Computed values

Formula, System, Method, Remark, C_Q(¹⁷O) [MHz], Quadrupolar asymmetry parameter η_Q
amorphous indium gallium zinc oxide with an atomic ratio of In:Ga:Zn = 1:3:6, "O atom (neighbours Ga at 1.87 Å (which has 4 O), Ga at 1.88 Å (4 O), Zn at 2.00 Å (4 O); 3.69 Å from the defect) at interstitial H (charge -1; as H on metal; nearest metals Zn at 1.7 Å, Ga at 1.9 Å, Ga at 2.8 Å, In at 2.8 Å and Zn at 2.9 Å)", HSE06 on r2SCAN geometries, such values missed their lab check; a learned potential made the glass; usually not the lowest form at this charge, 5.15, 0.50